First-principles data

Task: estimate the ωB97X-D3(BJ) result for gaseous LaH(iPr)2⁺ (doublet, cation of: hydridodiisopropyllanthanum).
Answer: charge on the La atom from Hirshfeld population analysis (HPA) 0.85 e, Hirshfeld charge q of the H atom bonded only to the central La -0.25 e, least positive Hirshfeld charge on one isopropyl ligand 0.00 e, most positive Hirshfeld charge on one isopropyl ligand 0.40 e, Hirshfeld spin on La 0.11 and Hirshfeld spin density on the terminal H of the central La atom 0.01